First-principles data

PET-OMAD-S (machine-learned potential) run on Ca3Ga3SnGe2H3 [R3] finished: formation energy = -0.46 eV/atom